- ZrNb2Mo2 (space group Cmcm, orthorhombic), (001) surface plane, film 7.0 angstroms in thickness: DFT-r2SCAN surface energy γ 2.33 J/m²
- Ca2CdPSb (space group Cmc2_1, orthorhombic): DFT-r2SCAN direction-averaged hole mass mh (harmonic mean) 0.459 mₑ, median energy of optical transitions 3.547 eV
- CaPd2NiGa4 (space group R-3m), (10-10) surface, 4.8 Å film: DFT-HSE06 vacuum work function 4.02 eV
- TiMnCo4 (space group F-43m, cubic): r2SCAN+rVV10 (remark: doubtful) density of states within about 0.4 eV of the Fermi energy 0.881 states/eV per atom, spin polarisation of the electronic states near the Fermi level -52.13 %, maximum spin magnetic moment on a single atom 3.755 μ_B
- TaMo3Si2Ge6 (space group Pm), neutral Mo vacancy (next to 7 Ge and 2 Si), 24-atom cell: DFT-PBEsol density of states within about 0.4 eV of the Fermi energy 0.330 states/eV per atom
- La2Rh2In3 (space group C2/m, monoclinic), gallium atom occupying an indium lattice site (next to 2 In, 6 La and 4 Rh), x_Ga = 8.33%: rMS-RPBEl density of states within about 0.4 eV of the Fermi energy 0.626 states/eV per atom
- Mn12W2CrFe (space group Imm2): DFT-PBEsol volume per atom 11.4 Å³ per atom
- TiHfTaSe6 (space group Cm, monoclinic): r2SCAN+D3(BJ) mean interlayer spacing ⟨d⟩ 6.169 Å